Computed values

low-density non-crystalline InGaZnO₄ (mass density 4.75 g/cm³), Zn atom (bonded to 4 O; 3.99 Å from the defect) at an O vacancy (charge +2; the missing O was bonded to 2 In and 1 Ga; nearest metals In at 2.1 Å, In at 2.3 Å, Ga at 2.7 Å, Ga at 3.3 Å and Ga at 3.9 Å) by LAK on r2SCAN geometries (remark: such values missed their lab check; a learned potential made the glass) → ⁶⁷Zn quadrupole coupling constant (C_Q) 22.9 MHz
amorphous In-Zn oxide (In:Zn = 1:3), O atom (bonded to 4 Zn; 3.99 Å from the defect) at an O vacancy holding two H (charge 0; as two H on metals; the missing O was bonded to 1 In and 3 Zn; nearest metals Zn at 2.1 Å, Zn at 2.1 Å, Zn at 2.3 Å, In at 2.3 Å and Zn at 3.2 Å) by LAK on r2SCAN geometries (remark: such values missed their lab check; a learned potential made the glass) → ¹⁷O QCC (C_Q) 3.60 MHz
pristine TiN(100), reaction [C2H3O2]* + Ru(dmbd)(CO)3 → [C2H3O2]Ru(dmbd)(CO)2* + CO (Ru(dmbd)(CO)3 = tricarbonyl(2,3-dimethylbutadiene)ruthenium) at a full inhibitor layer of acetic acid (bound by AcOH → C2H3O2* + ½ H2; 5.6 per nm²), surface cell area 1.78 nm² by r2SCAN+rVV10 (remark: not checked against measurements; from a constrained structure, not a true saddle) → apparent activation energy relative to the separated reactants 3.78 eV
NO adsorbed on bare monoclinic ZrO2(-111), coverage 0.75 per nm², intact by r2SCAN+rVV10 (remark: not checked against measurements) → Ead (negative values indicate attraction to the surface) -0.54 eV
the reaction Rh(CH2CHCH2)* + O* → Rh(CH2CHCH)* + OH* on Rh(211) by rev-vdW-DF2 (remark: this method missed its lab check) → E_act vs. separately adsorbed reactants 1.24 eV
otherwise H-covered Si(110), reaction SiH2Cl* + H* → SiH2* + HCl(g) (elimination from an adsorbed fragment; the group's Cl leaves with the other site's H) at two bonded surface atoms (Ge-SiH2Cl and Ge-H), 1.25 nm² cell by HSE06-D3(BJ)//r2SCAN+rVV10 (remark: not checked against measurements) → energy change of reaction to the separated products at the most favorable site identified 2.44 eV
CN adsorbed on Ni/Si-terminated NiSi(010) (axes b < a < c) by rev-vdW-DF2 (remark: this method missed its lab check) → E_f [CH₄(g)/NH₃(g)/H₂(g) reference] 2.06 eV
clean (0001) surface of ruthenium, reaction [C4H10O3P]H* + Ru(EtCp)2 → [C4H10O3P]Ru(EtCp)* + EtCpH (Ru(EtCp)2 = bis(ethylcyclopentadienyl)ruthenium) at a full inhibitor layer of butylphosphonic acid (bound by BuPO3H2 → PC4H10O3* + ½ H2; 5.7 per nm²), surface cell area 1.57 nm² by optB88-vdW//r2SCAN+rVV10 (remark: not checked against measurements; from a constrained structure, not a true saddle; the reference layer relaxed to a lower form) → apparent activation energy relative to the separated reactants 6.73 eV, activation barrier from the adsorbed state 7.62 eV
H_i point defect near the interface of a-Al₂O₃ on a-InGa₃Zn₂O₈, amorphous InGa₃Zn₂O₈ layer, 0.6 Å away from interface 1, bonded to 1 oxygen when the charge is +1, and to 1 gallium and 1 zinc when it is -1 by TASK (remark: one site in one model; one charge is only metastable; the glass itself may hold the carrier; its depth differs with its charge; the same calculation in HSE06 missed its lab check) → ε(+1/-1) − E_VBM, a-InGa₃Zn₂O₈ 2.91 eV
amorphous HfO2 with 6.7 OH per nm², HfCl4 adsorbed on a full inhibitor layer of iodoethane (bound by EtI → C2H5* + I*; 1.7 per nm²), less one molecule per cell,, 1.19 nm² cell, gas at 10 Pa by transition-state theory on HSE06-D3(BJ)//r2SCAN+rVV10 (remark: not checked against measurements; one patch of a glass that a learned potential made; with estimated vibrations) → log10 of the fractional coverage of physisorbed or chemisorbed intact molecules in equilibrium with the gas at 250 °C, not counting reactions 0.0
Hf on In's site near the interface of amorphous HfO2 on amorphous In2O3, 3.0 Å into the amorphous In2O3 from interface 1 by TASK (remark: one site in one model; shallow levels aren't counted; includes a wider rearrangement of the stack) → stable charge state at the a-In₂O₃ VBM 3 e, stable defect charge for the Fermi level at the bottom of the conduction band of amorphous In₂O₃ 1 e
dissociation of adsorbed CH₂C(CH₂)NH₂ into CH₂C(CH₂)NH* and H* on Al-terminated θ-CuAl₂(001) by r2SCAN+rVV10//rev-vdW-DF2 (remark: the same calculation in rev-vdW-DF2 missed its lab check) → energy barrier for the surface reaction from the adsorbed initial state 1.00 eV
In-Ga-O in the amorphous phase (In:Ga at. ratio 2:1), O atom (bonded to 3 In and 1 Ga; 2.59 Å from the defect) at interstitial H (charge -1; as a hydroxyl; nearest metals Ga at 2.4 Å, In at 2.6 Å, In at 2.6 Å, Ga at 2.8 Å and In at 2.9 Å) by LAK on r2SCAN geometries (remark: such values missed their lab check; a learned potential made the glass; metals trap two of the electrons, and in HSE06 such forms are almost never as stable as charge +1) → ¹⁷O QCC (C_Q) 3.48 MHz
GaN (space group F-43m), slip by 1/6[11-2] on (111), in the glide set by LDA on r2SCAN geometries (remark: not checked against measurements) → unstable SFE with out-of-plane relaxation only 1895 mJ/m², generalized stacking fault energy (GSFE) at the end of the slip path, relaxed only normal to the fault plane -44.5 mJ/m²
Si-N bond-breaking reaction in wet etching of silicon nitride by aqueous HF plus H₃O⁺ (cluster model SiF₃-NH₂), 3 extra explicit H2O, [preassociated etchant] = 1 M, associative alternative to the lowest-energy path found by ωB97M-V/SMD//B3LYP-D4 (remark: this method missed its lab check; ωB97M-V's Si-N barriers are far below those from measured etch rates) → largest free energy barrier at 25 °C measured from the reactants or any preceding minimum 73.7 kJ mol⁻¹
Si(001)-(2×1)-Cl surface with the in-plane lattice strained +3.0% from its unstrained value, reaction C (second layer) + Si (top layer) → C (top layer) + Si (second layer) (direct exchange between the top two layers; the two bonded atoms swap places directly, with no adatom or vacancy to help), 2.51 nm² supercell by r2SCAN+rVV10 (remark: not checked against measurements) → E_act 2.41 eV, ΔE‡_rev (referenced to an intermediate) 1.30 eV
gaseous Ti(NEtMe), name: (ethylmethylamido)titanium by B2GP-PLYP-D3(BJ)//ωB97X-D3(BJ) (remark: not checked against measurements; a ground state's spin is unsure) → IP_vert 5.86 eV, adiabatic ionisation energy to the rearranged cation 5.59 eV, electron affinity at the fixed neutral geometry 0.53 eV, adiabatic electron affinity (AEA) 0.67 eV
Al,Sc-codoped t-Hf₀.₅Zr₀.₅O₂ (P42/nmc) with 6.25% Al and 6.25% Sc on the cation sublattice and 3.12% of O sites vacant for charge compensation, relaxed lattice parameters and positions (zero stress), one Hf₁₄Zr₁₄Al₂Sc₂O₆₂ SQS, no configurational averaging by HSE06 hybrid DFT (remark: not checked against measurements; the tetragonal cell is distorted, and is tetragonal only on average) → calculated bandgap (counting any defect levels) 5.70 eV
OH-terminated amorphous SiO₂ (4.1 OH nm⁻²), tetrakis(dimethylamido)titanium adsorbed on a full inhibitor layer of acetic acid (bound by AcOH + OH* → C2H3O2* + H2O; 3.4 per nm²), surface cell area 1.45 nm² by transition-state theory on r2SCAN+rVV10 (remark: not checked against measurements; one patch of a glass that a learned potential made; the slab has a lower form; with estimated vibrations) → Arrhenius activation energy of molecular desorption at 250 °C 0.62 eV, log10 of the desorption prefactor of the molecularly adsorbed species in s⁻¹ at 250 °C 18.8, log10 of the rate constant for non-dissociative desorption in s⁻¹ at 150 °C 11.4, log10 of the rate constant for non-dissociative desorption in s⁻¹ at 250 °C 12.9
corundum (alumina), interstitial nitrogen atom, +2 charge state, S = 1/2, symmetry close to C1 by HSE06 hybrid DFT (remark: a lower, rearranged state exists) → combined contribution of all aluminum atoms to the net spin magnetisation 0.03 electrons, combined contribution of all nitrogen atoms to the net spin magnetisation 0.68 electrons, combined contribution of all oxygen atoms to the net spin magnetisation 0.29 electrons
dissociative electron ionisation of an isolated ZnCl₂(PH₃) molecule into ZnCl(PH₃)⁺, atomic chlorine and 2 outgoing electrons by ωB97M-V//ωB97X-D3(BJ) (remark: not checked against measurements) → 0 K thermochemical threshold energy 10.70 eV
solid Al(C8H13O3)3 (C8H13O3 has SMILES CC([O-])=CC(=O)OC(C)(C)C), molecular crystal, space group P21/c, 4 formula units per primitive cell by r2SCAN+rVV10//rev-vdW-DF2 (remark: the same calculation in rev-vdW-DF2 missed its lab check on differences between like compounds; the volume may be wrong, to judge by measurements) → static sublimation energy without vibrational contributions 166.7 kJ mol⁻¹, ΔH_sub(298 K) estimated as ΔE_static − 2RT 161.7 kJ mol⁻¹
the intrinsic stacking fault on (111) in a random fcc Cu0.667Zn0.333 alloy, without segregation by RPBE on r2SCAN geometries (remark: the same calculation in r2SCAN missed its lab check) → fault energy per unit area 1.7 mJ/m²
amorphous Ta2O5, one H2 molecule, at one cell's bottleneck, in a ring of 8 Ta and 8 O atoms, centred 1.5 Å from the nearest atom of the undisturbed glass, closest contact H to O 1.86 Å by r2SCAN+rVV10 (remark: a learned potential made the glass; bonds of the glass change; a lower path may be missing; the top is approximate, as no saddle converged) → site-to-site jump distance across the barrier 2.1 Å, largest net atomic displacement in the glass network on barrier crossing 1.4 Å, saddle-point energy of that single hop relative to its higher-energy endpoint (lower-precision settings) 0.07 eV, diffusion barrier of that individual hop from its more stable site, with coarser settings 0.47 eV
gas-phase reaction TiCp2Me2 + SiH4 → TiCp2HMe + SiH3Me by CCSD(T)//PBE0-D3(BJ) (remark: not checked against measurements) → 298 K reaction enthalpy -26.3 kJ mol⁻¹
cyclo[CH(SiCl2)CHCHCHCH] adsorbed on Si-terminated ZrSi2(021) (axes c < a < b) by rev-vdW-DF2 → maximum C–C bond distance in the adsorbate 1.55 Å
scandium trialuminide (space group Pm3̄m, #221), Ti replacing Al at the coherent twin interface with (111) twin plane by RPBE on r2SCAN geometries (remark: not checked against measurements) → segregation energy at the site closest to the fault plane (negative = bound) -0.035 eV, E_seg at the most stable site near the fault, negative for binding -0.067 eV
non-crystalline In–Ga–Zn oxide with [In]:[Ga]:[Zn] = 1:4:1, Ga atom (bonded to 6 O at 1.87 to 2.28 Å), quenched structure 2, no defects by r2SCAN with semicore states (remark: such values missed their lab check; a learned potential made the glass; the sign means little, as η is near 1) → C_Q(⁷¹Ga) 15.4 MHz
solid Ga2(dmae)2(Me)4, molecular crystal, space group Pna21, hypothetical packing copied from the In analogue by rev-vdW-DF2 (remark: this method missed its lab check on differences between like compounds; melting and decomposition are ignored; this method overstates metal-organics' vapor pressures, on average over tenfold; this functional's sublimation energies depend on the pseudopotentials) → log10(p_vap/Pa) at 25 °C -1.4, log10(p_vap/Pa) at 50 °C 0.0, log10(p_vap/Pa) at 100 °C 2.3, log10(p_vap/Pa) at 150 °C 4.0, subl. temp. (VP = 1 mmHg) 370 K
S in place of one Mo atom 0.7 Å below the stepped Mo(321) surface by rev-vdW-DF2 → S height above the topmost atoms of the clean surface -0.54 Å, S off-centering distance 0.78 Å, nearest S–Mo separation 2.44 Å, Bader charge of the sulfur atom -0.91 e, maximum host-atom displacement 0.14 Å
metal-ferroelectric-metal stack of (111)-oriented Pca2_1 Hf₀.₅Zr₀.₅O₂ and Ir(111) electrodes at zero bias, 4 cation planes thick, ordered alloy, fcc Ir strained to fit the film, abrupt single-domain model, polarization counted from cubic fluorite, at the interface that the polarization points toward by r2SCAN+rVV10 (remark: not checked against measurements) → N_contacts/A for O(film)–Ir(electrode) 6.6 per nm², shortest distance from a film oxygen atom to an electrode iridium atom 2.03 Å, mean contact distance between the film's oxygen and the electrode's iridium atoms 2.09 Å, N_contacts/A for Zr(film)–Ir(electrode) 15.5 per nm², shortest distance from a film zirconium atom to an electrode iridium atom 2.88 Å, mean contact distance between the film's zirconium and the electrode's iridium atoms 3.31 Å
bare Si(001)-2×1, band of the antisymmetric Ge-H stretch of GeH3 bonded to Ge (2 modes per cell) at the reacting site after the step GeH4(g) → GeH3* + H* (at neighbouring atoms of two dimers in one row (bare Si and bare Ge)), 2.4 nm² surface cell by r2SCAN+rVV10 (remark: the product may have lower forms) → ω_harm (intensity-weighted mean) 2161 cm-1, anharmonicity-corrected wavenumber (Morse model) 2083 cm-1, harmonic wavenumber with deuterium substituted for hydrogen 1540 cm-1